Calculated properties

BaThRbCsS4 in No. 10 by HSE06 → mass density 4.492 g/cc, mean distance to the closest neighbouring atom 3.011 angstrom, unit-cell parameter a 7.778 angstrom, unit cell dimension b 4.360 angstrom, c 8.180 angstrom, β angle of the conventional unit cell 107.4 °
CsKLi4LaAcAs4 in Cm by PBEsol → bulk elastic modulus 31 GPa
W5MoNb2Ta4 in No. 107 by PBEsol → longitudinal acoustic velocity (polycrystalline average) 4.777 km/s, polycrystalline transverse sound velocity 2.288 km/s, ΘD (elastic) 301.1 K
Al7Ti in No. 225 by PBEsol+DMFT → largest long-lived d-shell local moment in the paramagnetic state 0.267 μ_B, largest equal-time local magnetic moment of any d shell 1.708 μ_B, quasiparticle mass enhancement 1/Z 1.105
ordered Mg0.8Hg0.2Te in No. 160 by r²SCAN+D3(BJ)-ATM (remark: doubtful: it includes the strain energy of another functional's geometry) → formation energy per atom -0.9 eV atom⁻¹
Ni6TiSi4 in No. 187 by r2SCAN → intrinsic resistivity at 300 K 52 μΩ-cm
InAlGa4Ni6 in No. 139 by HSE06 → N(E) within ~0.4 eV of EF 0.287 states/eV per atom
NaLi3TiS4 in P-43m by PBEsol (remark: without LO-TO splitting) → top zone-centre optical mode 499 cm⁻¹
OsWV4 in No. 65 by HSE06 (remark: without LO-TO splitting) → top zone-centre optical mode 365 cm⁻¹
PtSiGe in No. 31 by PET-OMat-S (machine-learned potential) (remark: without LO-TO splitting) → top zone-centre optical mode 384 cm⁻¹
Bi2O2Te in No. 139, (110) plane strained biaxially by +1.6% by LDA (VWN) → theoretical band gap Eg 0.0 eV
LaYBiSe in Cm by rVV10 → N(E) within ~0.4 eV of EF 0.473 states/eV per atom
CsK3Zn2Se4 in Cm by BLYP → electron effective mass m* 0.25 mₑ
Rb4OBrI in No. 107 by PBEsol (remark: doubtful) → direction-averaged optical dielectric constant 2.952, zero-frequency electronic refractive index (directional average) 1.718
Cu3Ga3S3Te2Se in P31m by r²SCAN+D3(BJ) (remark: without LO-TO splitting) → top zone-centre optical mode 339 cm⁻¹
ordered Mg0.75Hg0.25S in No. 215 by MS0 → theoretical band gap Eg 2.5 eV